Simulation summary

| Crystal | Method | Remark | Exchange rate per path with a surface atom at 25 °C [s⁻¹] | Exchange rate per path with a surface atom at 100 °C [s⁻¹] | Exchange rate per path with a surface atom at 250 °C [s⁻¹] | Exchange rate per path with a surface atom at 400 °C [s⁻¹] |
|---|---|---|---|---|---|---|
| isolated Cu adatom on Cu(111) with in-surface Ta at a concentration of 1/4 ML | transition-state theory on RPBE with r2SCAN+rVV10's prefactor | not checked against measurements; the added element's arrangement is assumed; the prefactor is assumed, and may be tenfold off | 5.6e+06 | 8e+07 | 1.7e+09 | 8.9e+09 |